{"compound": "an O vacancy near the interface of amorphous SiO2 on amorphous InGaZnO4 (model 2)", "system": "1.8 Å into the amorphous SiO2 from interface 2", "method": "HISS", "remark": "one site in one model; one charge is only metastable; the same calculation in HSE06 missed its lab check", "+2/+1 trap level above the valence band edge of amorphous InGaZnO4 [eV]": 3.95}